Formula  Space group  Functional  Remark  ΔE_mix vs. R-3m Ag3Bi3ZrS8 and R-3m Na3Bi3ZrS8 [meV/atom]
NaAg2Bi3ZrS8  #12  WC  doubtful: it includes the strain energy of another functional's geometry  6.951